First-principles data

r²SCAN gives ScZr2Bi (Cmcm) a resistivity at 300 K of 80.9 μΩ cm. r²SCAN predicts that Sr6Nb7O21 (R-3) has a root-mean-square Fermi velocity of 5.72 10⁵ m/s, a plasma frequency along a of 3.76 eV, a plasma frequency along b of 3.76 eV and a plasma frequency along c of 3.68 eV. G₀W₀@r2SCAN predicts that MnP-type PtGe (Pnma) has a lifetime of electrons at 2 eV by G0W0 of 9.4 fs, an inelastic mean free path of electrons at 2 eV by G0W0 of 7.2 nm, an inelastic mean free path of electrons at 5 eV by G0W0 of 2.3 nm, a lifetime of holes at 2 eV by G0W0 of 13.1 fs and an inelastic mean free path of holes at 2 eV by G0W0 of 5.7 nm. r2SCAN+U gives orthorhombic CaMnSnO$_4$ (#26) a largest atomic moment of 4.27 μB, a magnetisation of 0.00 T and a lead of parallel spins over the best other order of -26 meV per magnetic atom. r2SCAN+U predicts that trigonal Ni$_4$Nb$_2$O$_9$ (#165) has a density of 5.91 g/cm³ and an energy above competing phases of 22 meV/atom. PBE0 gives monoclinic TlBiF$_4$ (#11) a computed least direct gap of 5.73 eV, a density of 8.00 g/cm³ and an energy above competing phases of 14 meV/atom. r²SCAN gives hexagonal Y$_3$Ge$_3$Si$_2$ (#189) a shear modulus of 50 GPa and a Young's modulus of 125 GPa. perturbation theory (r2SCAN) gives trigonal Bi$_2$In$_4$Se$_9$ (#165) (temperature: 300, bands: hse06, carriers: electrons, doping: 19) an electronic permittivity, as AMSET was given it of 12.0. r²SCAN predicts that tetragonal Fe$_4$Ni$_5$Zn (#123) has a formation energy of -0.12 eV per atom. the Boltzmann equation for a metal (r2SCAN, scaled by Ziman's formula, with PBEsol's spin-orbit correction) predicts that tetragonal Nb$_2$WSi$_2$ (#127) (spin-orbit: if heavy) has a phonon-limited resistivity at 77 K by Ziman's formula in r2SCAN, with any correction for spin-orbit coupling of 5.85 μΩ cm. r2SCAN with independent particles and r2SCAN0's gap, at 589 nm gives monoclinic Sr(IO$_3$)$_2$·H$_2$O (#14) (gap: own, wavelength: 589, thickness: 500) a refractive index at 589 nm, if that lies below the direct gap of 1.777 and a birefringence at 589 nm, if that lies below the direct gap of 0.070. r2SCAN+U predicts that triclinic Fe$_{32}$O$_{35}$ (#1) has a volume of 10.5 Å³ per atom. r²SCAN predicts that the (51-2) surface of ZnCr5Se8 (C2/m) has a surface energy of 0.48 J/m². r²SCAN gives the orthorhombic BiScO$_4$ (010) surface (#18) a surface energy of 1.13 J/m². r2SCAN's bands fitted to HSE06's (with spin-orbit coupling) gives antiperovskite Mg$_3$AsN (#221) a band gap of the bands used, in HSE06 with spin-orbit coupling of 2.24 eV. r²SCAN predicts that MgV2TeO7 (P-1) has a computed band gap of 1.09 eV. phonons at Γ and the response to a field (r2SCAN+rVV10) predicts that tetragonal CuGa$_5$Te$_8$ (#111) has a static permittivity, as AMSET was given it of 13.2 and a polar phonon's effective energy of 23 meV. r²SCAN predicts that tetragonal Sr$_2$CuMnO$_3$S (#129) has a density of 5.29 g/cm³, an energy above competing phases of 34 meV/atom, a cohesive energy of 4.99 eV/atom and a states at Fermi level of 0.14 per eV per atom. r²SCAN gives the orthorhombic Mn$_2$FeGe$_3$ (221) surface (#65) a work function of 4.48 eV. r²SCAN gives the hexagonal Nb$_3$GaC$_2$ (10-10) surface (#194) a surface energy of 2.02 J/m². r²SCAN predicts that stannite Cu2HgSiTe4 (I-42m) has a formation energy of -0.15 eV per atom. HSE06 with spin-orbit coupling gives rhombohedral Ag$_3$Mg$_2$SbO$_6$ (#167) (plane: (0 0 1), donors: 10, acceptors: 10, bias: 0.3, permittivity: 2) a computed excess of its least direct gap over that gap of 0.00 eV and a density-of-states mass of the n side's electrons of 0.49 mₑ. HSE06 gives orthorhombic CaAgPO$_4$ (#63) a computed least direct gap of 4.77 eV and a computed band gap with spin-orbit coupling of 3.76 eV. isotropic Eliashberg theory in r2SCAN gives orthorhombic La$_6$ZnSi$_2$ (#71) a superconducting temperature by isotropic Eliashberg theory of 1.0 K.